{"formula": "reactant complex (RC) for the ligand-exchange reaction SnCl₂ + Zn(C₂H₅)₂ → Sn(C₂H₅)Cl + Zn(C₂H₅)Cl in the gas phase", "case": "singlet spin state", "xc": "ωB97X-D3(BJ)", "Sn-Cl bond length (bond that breaks during the reaction) [Å]": 2.37, "bond order (Mayer) of the Sn–Cl bond broken on going from reactants to products": 0.93, "Zn-C bond length (bond that breaks during the reaction) [Å]": 1.98, "bond order (Mayer) of the Zn–C bond broken on going from reactants to products": 0.93, "d(Sn–C) for the bond formed by the reaction [Å]": 3.80, "Sn-C Mayer bond order (bond formed by the reaction)": 0.00}
{"formula": "post-reaction complex of the silylation SnCl₂ + Si₂H₆ → Sn(SiH₃)Cl + SiH₃Cl in the gas phase", "case": "singlet spin state", "xc": "ωB97X-D3(BJ)", "Sn-Cl bond length (bond that breaks during the reaction) [Å]": 2.97, "bond order (Mayer) of the Sn–Cl bond broken on going from reactants to products": 0.23, "Si–Si distance (breaking bond) [Å]": 4.41, "breaking Si–Si bond order from Mayer analysis": 0.00, "d(Sn–Si) for the bond formed by the reaction [Å]": 2.62, "Sn-Si Mayer bond order (bond formed by the reaction)": 0.94}
{"formula": "gaseous SnCl2I2⁺", "case": "doublet, cation of: dichlorodiiodotin", "xc": "ωB97X-D3(BJ)", "distance from central Sn to ligand Cl [Å]": 2.242, "distance from central Sn to ligand I [Å]": 2.656, "Cl-Sn-Cl bond angle [°]": 116, "chlorine–tin–iodine angle [°]": 115, "I-Sn-I bond angle [°]": 75}